With harmonic transition-state theory on optB88-vdW//rev-vdW-DF2, we obtain for Mo(HCl)NCl2* → MoNCl2* + HCl* on the Mo/N-terminated β-Mo2N(001) surface (remark: the same calculation in rev-vdW-DF2 missed its lab check on barriers; a bond is so stretched that an adsorbate may be little more than its pieces) a lg(k_fwd/s⁻¹) at 200 °C of 11.9, a lg(k_fwd/s⁻¹) at 300 °C of 12.0 and a lg(k_fwd/s⁻¹) at 400 °C of 12.1.
Calculations on the aqueous equilibrium [Ti(H2O)6]³⁺ ⇌ [Ti(OH)(H2O)5]²⁺ + H⁺ with r2SCAN-D4/SMD//B3LYP-D4 with no outer waters and a literature proton hydration energy (remark: the same calculation in ωB97M-V/SMD missed its lab check; the method's mean absolute error on like measurements is 4.0 log units) yield a pKa value at 25 °C of -6.9.
Calculations on the reaction Mo(CO)6 → Mo(CO)5* + CO* at a full inhibitor layer of methanesulfonic acid (bound by MeSO3H → CH3SO3* + ½ H2; 5.9 per nm²), less one molecule per cell, on Mo (110), bare (surface cell area 1.54 nm²) with r2SCAN+rVV10 (remark: not checked against measurements; the reference layer relaxed to a lower form) yield a reaction energy from the separated reactants to the adsorbed products of 0.19 eV.
With HSE06, we obtain for the nitrogen interstitial in monoclinic hafnium oxide (P21/c) (remark: a lower state may be missing; the host's gap may be too narrow; this method missed its lab check) a (3+/2+) triple donor level above the valence band of 0.96 eV, a (3+/2+) triple donor level below the conduction band of 4.73 eV, a (2+/+) double donor level above the valence band of 2.01 eV and a (2+/+) double donor level below the conduction band of 3.67 eV.
With ωB97M-V//ωB97X-D3(BJ), we obtain for the gas-phase dissociation ZnH(OMe)⁻ → Zn(OMe) + H⁻ (remark: not checked against measurements; the ion is at best metastable) a 0 K dissociation energy of 2.61 eV.
Calculations on a Zn atom (bonded to 4 O; 3.93 Å from the defect) at an O vacancy holding two H (charge 0; as two H on metals; the missing O was bonded to 1 In and 3 Zn; nearest metals Zn at 2.0 Å, Zn at 2.1 Å, In at 2.4 Å, Zn at 2.6 Å and Zn at 2.6 Å) in amorphous oxide of In and Zn in the atomic ratio 1:5 with LAK on r2SCAN geometries (remark: such values missed their lab check; a learned potential made the glass; the sign means little, as η is near 1) yield a QCC C_Q for Zn-67 of 14.8 MHz.
Calculations on a B1-MgO/B1-BeO (111) superlattice (cation planes per layer: 3/1, stress: 0, space group: C2/m, axes: pseudocubic, a ≤ b ≤ c) with LDA (remark: not checked against measurements; the rock-salt cell is probably only metastable) yield a length of lattice vector a of 3.895 Å, a b-axis lattice constant of 4.249 Å, a c of 4.249 Å, a formula unit volume Vfu of 17.56 Å^3 and a maximum deviation from 90° of the angles between lattice vectors of 1.6 deg.
Calculations on TaBr5 + SiF2 → Ta(SiBrF2)Br4 (insertion, gas phase) with ωB97X-D3(BJ) yield a R_Ta–Br (reacting bond in reactant 1) of 2.46 Å, a Ta-Br Mayer BO (reacting bond, reactant 1) of 1.15 and a Ta Hirshfeld charge (first reactant) of 0.48 e.